[r2SCAN+rVV10 with HSE06 band edges] Fm-3m NaBr(100) on Pm-3m Na3OCl(100): valence offset (film less substrate) = -1.03 eV, conduction offset (film less substrate) = 0.645 eV
[r2SCAN+rVV10 with HSE06 band edges] CsAu (110) (Pm-3m)/ZnTiO3 (10-14) (R-3) heterostructure: valence offset (film less substrate) = 2.69 eV, conduction offset (film less substrate) = -1.00 eV
[r2SCAN+rVV10 with HSE06 band edges] CdSe (110) (F-43m)/TlSbTe2 (10-14) (R-3m) heterostructure: valence offset (film less substrate) = -1.22 eV, conduction offset (film less substrate) = 0.0558 eV
[r2SCAN+rVV10 with HSE06 band edges] NaF (100) (Fm-3m)/RbHgF3 (100) (Pm-3m) heterostructure: valence offset (film less substrate) = -2.29 eV, conduction offset (film less substrate) = 4.32 eV
[r2SCAN+rVV10 with HSE06 band edges] InGaSb2 (001) (P-4m2) [zincblende (100)]/Si (100) (Fd-3m) heterostructure, coincidence cell 2: valence offset (film less substrate) = 0.446 eV, conduction offset (film less substrate) = -0.558 eV
[r2SCAN+rVV10 with HSE06 band edges] F-43m ScAuSn(110) on R-3m RbLuO2(10-11): valence offset (film less substrate) = 3.85 eV, conduction offset (film less substrate) = -1.16 eV
[r2SCAN+rVV10 with HSE06 band edges] BN (0001) (P63/mmc)/Ba2SnO4 (001) (I4/mmm) heterostructure: valence offset (film less substrate) = -1.44 eV, conduction offset (film less substrate) = -0.344 eV
[r2SCAN+rVV10 with HSE06 band edges] KF (100) (Fm-3m)/Ge (100) (Fd-3m) heterostructure: valence offset (film less substrate) = -5.27 eV, conduction offset (film less substrate) = 2.46 eV
[r2SCAN+rVV10 with HSE06 band edges] CdSe (110) (F-43m)/ZrO2 (110) (Pca21) heterostructure: valence offset (film less substrate) = 1.96 eV, conduction offset (film less substrate) = -2.15 eV
[r2SCAN+rVV10 with HSE06 band edges] Rh2S3 (100) (Pbcn)/BaSnO3 (110) (Pm-3m) heterostructure, coincidence cell 2: valence offset (film less substrate) = 2.37 eV, conduction offset (film less substrate) = 0.933 eV
[r2SCAN+rVV10 with HSE06 band edges] Pnma SrSnO3(001) on Pna21 BiInO3(100): valence offset (film less substrate) = -0.921 eV, conduction offset (film less substrate) = -1.19 eV
[r2SCAN+rVV10 with HSE06 band edges] AlGaN2 (010) (Pmc21) [wurtzite (10-10)]/KAlF4 (001) (P4/mbm) heterostructure: valence offset (film less substrate) = 1.96 eV, conduction offset (film less substrate) = -3.35 eV
[r2SCAN+rVV10 with HSE06 band edges] F-43m CdS(110) on F-43m CdSe(110), fit 2: valence offset (film less substrate) = -0.543 eV, conduction offset (film less substrate) = 0.177 eV
[r2SCAN+rVV10 with HSE06 band edges] KCl (100) (Fm-3m)/Ca4Al6O13 (100) (I-43m) heterostructure: valence offset (film less substrate) = -1.11 eV, conduction offset (film less substrate) = -0.113 eV
[r2SCAN+rVV10 with HSE06 band edges] ZrO2 (111) (Fm-3m)/SbI3 (0001) (R-3) heterostructure: valence offset (film less substrate) = -1.19 eV, conduction offset (film less substrate) = 1.62 eV
[r2SCAN+rVV10 with HSE06 band edges] I-42d CuAlTe2(103) on Fd-3m Si(100), fit 2: valence offset (film less substrate) = -0.0510 eV, conduction offset (film less substrate) = 0.944 eV
[r2SCAN+rVV10 with HSE06 band edges] HfO2 (100) (P42/nmc)/MgTiO3 (10-14) (R-3) heterostructure: valence offset (film less substrate) = 0.748 eV, conduction offset (film less substrate) = 1.79 eV
[r2SCAN+rVV10 with HSE06 band edges] AgInSe2 (101) (I-42d)/InSb (110) (F-43m) heterostructure: valence offset (film less substrate) = -0.704 eV, conduction offset (film less substrate) = 0.0896 eV
[r2SCAN+rVV10 with HSE06 band edges] PbTe (100) (Fm-3m)/KBr (100) (Fm-3m) heterostructure, coincidence cell 2: valence offset (film less substrate) = 2.19 eV, conduction offset (film less substrate) = -2.94 eV
[r2SCAN+rVV10 with HSE06 band edges] Pnma SrZrO3(001) on Pbam PbZrO3(100), fit 3: valence offset (film less substrate) = -1.44 eV, conduction offset (film less substrate) = 0.331 eV
[r2SCAN+rVV10 with HSE06 band edges] BaBr2 (001) (Pnma)/Al2O3 (0001) (R-3c) heterostructure: valence offset (film less substrate) = 0.333 eV, conduction offset (film less substrate) = -2.67 eV
[r2SCAN+rVV10 with HSE06 band edges] Fm-3m Xe(100) on P3221 CaIr2P2(10-10): valence offset (film less substrate) = -4.98 eV, conduction offset (film less substrate) = 1.32 eV
[r2SCAN+rVV10 with HSE06 band edges] GaSb (110) (F-43m)/BeSe (110) (F-43m) heterostructure: valence offset (film less substrate) = 1.95 eV, conduction offset (film less substrate) = -0.771 eV
[r2SCAN+rVV10 with HSE06 band edges] RbLuSe2 (0001) (R-3m)/GaAs (111)A (F-43m) heterostructure, coincidence cell 2: valence offset (film less substrate) = 1.04 eV, conduction offset (film less substrate) = 2.39 eV
[r2SCAN+rVV10 with HSE06 band edges] LuNbO4 (010) (C2/c)/NaN3 (01-12) (R-3m) heterostructure: valence offset (film less substrate) = -1.29 eV, conduction offset (film less substrate) = -1.32 eV
[r2SCAN+rVV10 with HSE06 band edges] Cu3PSe4 (010) (Pmn21)/BaSnF6 (11-20) (R-3) heterostructure: valence offset (film less substrate) = 5.75 eV, conduction offset (film less substrate) = -0.931 eV
[r2SCAN+rVV10 with HSE06 band edges] Fm-3m CaS(100) on P63/mmc TlInS2(0001): valence offset (film less substrate) = -1.06 eV, conduction offset (film less substrate) = 1.55 eV
[r2SCAN+rVV10 with HSE06 band edges] Pm-3m SrTiO3(110) on Pnma SrIn2O4(001): valence offset (film less substrate) = 0.0507 eV, conduction offset (film less substrate) = -0.102 eV
[r2SCAN+rVV10 with HSE06 band edges] ZnGa2O4 (100) (Fd-3m)/Co3O4 (100) (Fd-3m) heterostructure: valence offset (film less substrate) = -1.49 eV, conduction offset (film less substrate) = -0.269 eV
[r2SCAN+rVV10 with HSE06 band edges] CuGaTe2 (110) (I-42d)/CsS (101) (Immm) heterostructure, coincidence cell 2: valence offset (film less substrate) = 0.417 eV, conduction offset (film less substrate) = -1.09 eV
[r2SCAN+rVV10 with HSE06 band edges] Cs2ZrCl6 (110) (Fm-3m)/BaSnO3 (110) (Pm-3m) heterostructure: valence offset (film less substrate) = -0.880 eV, conduction offset (film less substrate) = 1.46 eV
[r2SCAN+rVV10 with HSE06 band edges] La2SiO5 (010) (P21/c)/Au2O3 (100) (Fdd2) heterostructure: valence offset (film less substrate) = -0.273 eV, conduction offset (film less substrate) = 3.47 eV